At the PBEsol level, Sc₂RuIn (P4/mmm, #123) (r2SCAN structure) shows a specific Sharvin conductance, (001) plane of 0.489 ×10¹⁵ S/m², a specific Sharvin conductance, (100) plane of 0.318 ×10¹⁵ S/m², a specific Sharvin conductance, (110) plane of 0.361 ×10¹⁵ S/m², a specific Sharvin conductance, (101) plane of 0.394 ×10¹⁵ S/m² and a specific Sharvin conductance, (111) plane of 0.400 ×10¹⁵ S/m². According to PBEsol, CsHg₂ (Imma, #74) (r2SCAN structure, axes a < b < c) has a specific Sharvin conductance, (001) plane of 0.241 ×10¹⁵ S/m², a specific Sharvin conductance, (100) plane of 0.311 ×10¹⁵ S/m², a specific Sharvin conductance, (010) plane of 0.244 ×10¹⁵ S/m², a specific Sharvin conductance, (110) plane of 0.296 ×10¹⁵ S/m², a specific Sharvin conductance, (101) plane of 0.279 ×10¹⁵ S/m² and a specific Sharvin conductance, (011) plane of 0.244 ×10¹⁵ S/m². According to r2SCAN, VRh3 (Pm-3m) (remark: not checked against measurements) has a specific Sharvin conductance, (001) plane of 0.843 ×10¹⁵ S/m², a specific Sharvin conductance, (110) plane of 0.785 ×10¹⁵ S/m², a specific Sharvin conductance, (111) plane of 0.802 ×10¹⁵ S/m² and a ballistic conductance per area, mean over all planes of 0.809 ×10¹⁵ S/m². According to r2SCAN, Li2In (Cmcm) (r2SCAN structure, axes c < a < b) has a specific Sharvin conductance, (001) plane of 0.562 ×10¹⁵ S/m², a specific Sharvin conductance, (100) plane of 0.464 ×10¹⁵ S/m², a specific Sharvin conductance, (010) plane of 0.353 ×10¹⁵ S/m², a specific Sharvin conductance, (110) plane of 0.457 ×10¹⁵ S/m², a specific Sharvin conductance, (101) plane of 0.504 ×10¹⁵ S/m² and a specific Sharvin conductance, (011) plane of 0.549 ×10¹⁵ S/m². At the LAK level, NbIr (Pmma, #51) (remark: not checked against measurements; the lattice has imaginary phonons at 295 K in one or more functionals) shows a specific Sharvin conductance, (111) plane of 0.985 ×10¹⁵ S/m² and a ballistic conductance per area, mean over all planes of 0.887 ×10¹⁵ S/m². According to r2SCAN + spin-orbit coupling, Fe2P-type Pt₂Ge (P6̄2m, #189) (r2SCAN structure) has a specific Sharvin conductance, (0001) plane of 0.440 ×10¹⁵ S/m², a specific Sharvin conductance, (101̄0) plane of 0.291 ×10¹⁵ S/m², a specific Sharvin conductance, (112̄0) plane of 0.298 ×10¹⁵ S/m² and a specific Sharvin conductance, (101̄1) plane of 0.398 ×10¹⁵ S/m². According to r2SCAN + spin-orbit coupling, Sr₃Al₂Ge₂ (Immm, #71) (r2SCAN structure, axes a < b < c) has a specific Sharvin conductance, (001) plane of 0.0454 ×10¹⁵ S/m², a specific Sharvin conductance, (100) plane of 0.232 ×10¹⁵ S/m², a specific Sharvin conductance, (010) plane of 0.176 ×10¹⁵ S/m², a specific Sharvin conductance, (110) plane of 0.223 ×10¹⁵ S/m², a specific Sharvin conductance, (101) plane of 0.227 ×10¹⁵ S/m² and a specific Sharvin conductance, (011) plane of 0.172 ×10¹⁵ S/m². At the LAK level, Pt3Ga7 (Im-3m) (r2SCAN structure) shows a specific Sharvin conductance, (001) plane of 0.440 ×10¹⁵ S/m², a specific Sharvin conductance, (110) plane of 0.409 ×10¹⁵ S/m² and a specific Sharvin conductance, (111) plane of 0.413 ×10¹⁵ S/m². According to HSE06, BaAuSn₃ (I4mm, #107) (r2SCAN structure) has a specific Sharvin conductance, (001) plane of 0.118 ×10¹⁵ S/m², a specific Sharvin conductance, (100) plane of 0.350 ×10¹⁵ S/m², a specific Sharvin conductance, (110) plane of 0.344 ×10¹⁵ S/m², a specific Sharvin conductance, (101) plane of 0.323 ×10¹⁵ S/m² and a specific Sharvin conductance, (111) plane of 0.331 ×10¹⁵ S/m². At the LAK level, SrPdTl2 (Cmcm) (r2SCAN structure, axes a < c < b) shows a specific Sharvin conductance, (001) plane of 0.448 ×10¹⁵ S/m², a specific Sharvin conductance, (100) plane of 0.541 ×10¹⁵ S/m², a specific Sharvin conductance, (010) plane of 0.405 ×10¹⁵ S/m², a specific Sharvin conductance, (110) plane of 0.527 ×10¹⁵ S/m², a specific Sharvin conductance, (101) plane of 0.516 ×10¹⁵ S/m² and a specific Sharvin conductance, (011) plane of 0.459 ×10¹⁵ S/m². According to LAK, CrB-type YGe (Cmcm, #63) (r2SCAN structure, axes c < a < b) has a specific Sharvin conductance, (111) plane of 0.495 ×10¹⁵ S/m². At the PBEsol level, fcc calcium (r2SCAN structure) shows a specific Sharvin conductance, (001) plane of 0.645 ×10¹⁵ S/m², a specific Sharvin conductance, (110) plane of 0.590 ×10¹⁵ S/m² and a specific Sharvin conductance, (111) plane of 0.586 ×10¹⁵ S/m².